Simulation summary

According to HSE06 on r2SCAN geometries, bulk AlP (F-43m) in which 3.12% of the aluminum sites are occupied by beryllium (impurity density 7.6×10²⁰ cm⁻³) (periodic charge-neutral doping, pristine r2SCAN lattice constants, SOC not included) (remark: not checked against measurements) has a rigid-band Fermi energy measured downward from the valence band edge of the dopant-free host at matched hole density of 0.134 eV and a N(E_F) of the undoped host with rigid bands at the same hole concentration of 8.2e+21 per eV per cm³.